Simulation summary

| Crystal | Symmetry | System | Theory | Remark | Result |
|---|---|---|---|---|---|
| TlGa3Al2As6 | P3m1 | - | DFT (r2SCAN) | - | density 5.295 g cm⁻³; mean nearest-neighbour distance 2.476 Å; cell length a 4.057 Å; c-axis lattice parameter 20.17 Å; mean As-site bond distance (CN = 4) 2.499 Å |
| ReB₂ (rhenium diboride) | R3̄m | -0.8% biaxial strain in the (10-10) plane | DFT (PBEsol) | without LO-TO splitting | highest Γ-point phonon frequency 901 cm^-1 |
| Cu2 Hg1 S2 Se1 Si1 Te1 | Cm | -1.5% uniaxial strain along [100], other dimensions held | DFT (PBEsol) | without LO-TO splitting | highest Γ-point phonon frequency 449 cm^-1 |
| Mg1 Ti1 Zn6 | P4/mmm | - | DFT (r2SCAN) | - | atomic volume 15.1 Å³/atom |